DyPtSi (space group Pnma, No. 62) / r²SCAN / unscreened Drude plasma energy 4.15 eV / unscreened plasma energy (minimum over polarisation directions) 3.46 eV / lowest-energy plasmon 16.72 eV / solar absorptance of an opaque sample 49 % / light transmittance τv of a 10 nm layer 34 % / energy width ΔE of the hyperbolic window 0.00 eV
Ag2MgCl6 (space group P21/c, No. 14) / HSE06 / max abs(m) in Ag atomic spheres 0.38 μB / max abs(m) in Cl atomic spheres 0.13 μB
Ba2AgZnN (space group P21/m) / r2SCAN+rVV10 / average Bader charge of Ba 1.25 e / average Bader charge of Ag -0.93 e / average Bader charge of Zn 0.11 e / average Bader charge of N -1.69 e
Mo2CrSi6 (space group C222) / r²SCAN / mh* (∥ b) 0.45 m₀ / hole effective mass along the c axis 0.45 m₀ / effective mass of holes in the a direction 0.53 m₀